formula  symmetry  functional  result
Ti4GaSi  #97  r²SCAN  ρ 5.021 g/cc; average nearest-neighbor distance 2.600 Å; lattice parameter a 6.205 Å; c 4.968 Å; ⟨dNN⟩ (Ti site, 15-fold coordination) 3.012 Å
Nb2W  I4/mmm  r²SCAN  ρ 11.89 g/cc; average nearest-neighbor distance 2.790 Å; lattice parameter a 3.240 Å; c 9.840 Å; ⟨dNN⟩ (Nb site, 14-fold coordination) 3.009 Å
Sn3Pb5  P-43m  r²SCAN  ρ 7.321 g/cc; average nearest-neighbor distance 2.943 Å; lattice parameter a 6.810 Å; average bond length from Sn to its 4 closest atoms 2.936 Å; average bond length from Pb to its 4 closest atoms 2.956 Å
In2Al4AsP3Sb2  C2  HSE06  ρ 4.111 g/cc; average nearest-neighbor distance 2.480 Å; lattice parameter a 5.862 Å; cell length b 17.61 Å; c 5.862 Å; lattice angle β of the conventional cell 90.45 deg